First-principles data

We ran RPBE on one adsorbed Ti atom on an Fe(100) substrate (remark: functionals disagree on its spin) and found that its distance to the nearest Fe atom (at the easiest hop's saddle) is 2.14 Å, its height above the clean surface's outermost atom (at the easiest hop's saddle) is 1.11 Å, its Bader charge (at the easiest hop's saddle) is 0.79 e and its magnitude of its Hirshfeld spin moment (at the easiest hop's saddle) is 0.97 μB.